| Compound | Case | Method | Remark | ΔEB(O 1s, initial state) with respect to the pristine-film O average [eV] | Initial-state ΔBE(O 1s) vs. the same atom without the defect [eV] |
|---|---|---|---|---|---|
| amorphous InGaZnO4 (cooled at 270 K/ps) | O atom (bonded to 1 In and 2 Ga; to 2 In and 2 Ga without the defect; 3.65 Å from the defect) at interstitial H (charge -1; as a hydroxyl; nearest metals Ga at 2.6 Å, Zn at 2.6 Å, Ga at 2.7 Å, Zn at 2.7 Å and In at 3.0 Å) | r²SCAN | not checked against measurements; a learned potential made the glass; it may ionize in a larger cell; metals trap two of the electrons, and in HSE06 such forms are almost never as stable as charge +1; includes a lasting rearrangement of the glass; without the cell's charged background, about 0.2 eV higher per unit of positive charge; with the core hole its sign may differ | -0.04 | -0.40 |